Simulation summary

Calculations on MnZn [P4/mmm] with DFT-PBEsol yield a calculated electronic band gap of 0.00 eV.

Calculations on cubic TiFe4Ir [F-43m] (spin arrangement: tetrahedral) with DFT (LDA) yield a calculated electronic band gap of 0.00 eV.

With DFT-r2SCAN, we obtain for tetragonal Ba2FeNbO6 [P4/mmm] (initial space group Cm) a ΔEf of -2.86 eV/atom.

Calculations on monoclinic In3GaAl2As6 [Cm] ((001)-plane biaxial strain: -1.2%) with DFT-r2SCAN yield a conduction-band effective mass of 0.07 m₀.

Calculations on orthorhombic Ru3PtAl4 [Pmmm] with DFT-HSE06 yield a calculated electronic band gap of 0.00 eV.

Calculations on tetragonal Cu8Ru [I4/mmm] with rMS-RPBEl yield a ΔEf of 0.14 eV/atom.

With PET-OMat-S+D3(BJ) (machine-learned potential), we obtain for hexagonal ordered Li3As0.5Sb0.5 [P-6m2] (remark: without LO-TO splitting) a maximum zone-center phonon frequency (no LO-TO splitting) of 490 cm^-1.

Calculations on monoclinic VSn2S6 [C2/m] with MS-PBEl (remark: doubtful: it includes the strain energy of another functional's geometry) yield a ΔEf of -0.44 eV/atom.

Calculations on rhombohedral In3Ga4Sb4As3 [R3m] with SevenNet-l3i5 (machine-learned potential) yield a volume per atom of 29.9 Å^3/atom.

With SevenNet-l3i5 (machine-learned potential), we obtain for monoclinic GdCoC2 [Cc] a bulk modulus B of 156 GPa.

With PET-OMat-S (machine-learned potential), we obtain for orthorhombic TiTaGe2Si2 [F222] a ΔEf of -0.40 eV/atom.

With optB88-vdW, we obtain for trigonal Zr3S2Se2Te2 [P3m1] a calculated electronic band gap of 0.00 eV.

With DFT-PBEsol, we obtain for zinc-blende TaN [F-43m] a mean density of states in a window of roughly ±0.2 eV centred on EF of 0.657 states/eV per atom, an average Fermi velocity of 4.045 10⁵ m/s and an energy relative to the WC-type phase of 545.1 meV per atom.

Calculations on a sheet of SnS2 with DFT-r2SCAN yield an ionisation energy of 7.12 eV.

With DFT-PBEsol, we obtain for orthorhombic Pb3O4 [Pbam] (at p = 6 GPa) a conduction-band effective mass of 0.54 m₀.

Calculations on monoclinic Zn4Pd6SnPb [C2/m] with DFT-r2SCAN yield a volume per atom of 15.7 Å^3/atom.

Calculations on monoclinic LuSc5SiSe3S2 [Cm] with optB88-vdW (remark: doubtful: it includes the strain energy of another functional's geometry) yield a ΔEf of -1.78 eV/atom.

With LAK, we obtain for trigonal Cu2FeAlO4 [P-3m1] a largest atomic spin magnetic moment of 4.107 μ_B.

Calculations on monoclinic MgGeO3 [P2_1/m] (at p = 4 GPa) with HSE06+D3 yield a d_max from O to its first coordination shell of 1.771 Å and a volume change of -6.599 %.

Calculations on tetragonal ordered Cd0.25Hg0.75Te [I-42m] ((100)-plane biaxial strain: +2%) with PET-OMAD-S (machine-learned potential) yield a volume per atom of 34.9 Å^3/atom.

With rev-vdW-DF2, we obtain for rhombohedral La2GeCl2 [R-3m] ((0001)-plane biaxial strain: +1.6%) a volume per atom of 30.8 Å^3/atom.

With GFN1-xTB (tight binding), we obtain for trigonal ordered NbTe0.25S1.75 [P3m1] (remark: doubtful: it relaxed to a cell whose proportions differ from the given one's by over 8%) a volume per atom of 16.3 Å^3/atom.

With vdW-DF-cx, we obtain for a sheet of ordered Sn0.5Ge0.5S2 an ionisation energy of 6.56 eV.

With DFT (LDA), we obtain for HgZn3S2Se2 [Pmm2] a volume per atom of 21.3 Å^3/atom.

With DFT-PBEsol, we obtain for orthorhombic Hg2ZnO3 [Cmc2_1] a lattice parameter a of 10.60 Å, a lattice parameter b of 6.260 Å, a lattice constant c of 5.563 Å, a calculated density of 9.258 g/cm^3 and a mean nearest-neighbour distance of 2.049 Å.

With DFT-PBEsol, we obtain for monoclinic NaLiMgZrSe4 [P2/m] (under uniaxial strain of -1.5% in the [100] direction, other dimensions fixed) a conduction-band effective mass of 0.38 m₀.

Calculations on Ni3Ag [Pmm2] with SevenNet-l3i5 (machine-learned potential) yield a ΔEf of 0.24 eV/atom.

Calculations on rhombohedral Hf2Mn3Ga [R-3m] (at p = 10 GPa) with r2SCAN-L yield a volume per atom of 13.7 Å^3/atom.

Calculations on hexagonal PdSn [P6/mmm] (at the lattice parameters of AgSn) with DFT-PBEsol (remark: doubtful) yield a mean density of states in a window of roughly ±0.2 eV centred on EF of 0.697 states/eV per atom.

Calculations on tetragonal La2PO2 [I4/mmm] with DFT-PBEsol yield a volume per atom of 20.1 Å^3/atom.

Calculations on tetragonal RuSn2 [I4/mcm] with r2SCAN+SOC yield a mean density of states in a window of roughly ±0.4 eV centred on EF of 0.632 states/eV per atom.

With DFT-PBEsol, we obtain for orthorhombic Yb2AgAuIn4 [Amm2] (under uniaxial strain of +3% in the [010] direction) (remark: doubtful: the average over energy may be far from the value at the Fermi level itself, and can even change the other way) a mean density of states in a window of roughly ±0.2 eV centred on EF of 2.374 states/eV per atom.